TiIrCu (Cmcm), at 7.5 GPa
functional: PBEsol
remark: without LO-TO splitting
ω_max(Γ): 305 cm^-1